Computed values

Au on Si's site near the interface of pseudomorphic Si0.75Ge0.25 on Si(001), 2.0 Å into the Si from interface 1, at a site bonded to 4 Si; DFT (r2SCAN) (remark: one site in one model; one charge is only metastable); transition level above valence band of Si0.75Ge0.25 (+2/+1): -0.33 eV; transition level above valence band of Si0.75Ge0.25 (+1/0): -0.05 eV; transition level above valence band of Si0.75Ge0.25 (-1/-2): 0.67 eV
O vacancy near the interface of SiO₂ on Si₀.₇₅Ge₀.₂₅(001) at its own lattice constant, at a depth of 3.1 Å in amorphous SiO₂ from interface 1, 2-fold coordinated by Si; TASK (remark: one site in one model; one charge is only metastable; not converged with the cell's size; the same calculation in HSE06 missed its lab check); transition level above valence band of Si0.75Ge0.25 (+2/+1): -0.86 eV; transition level above valence band of Si0.75Ge0.25 (+2/0): -1.76 eV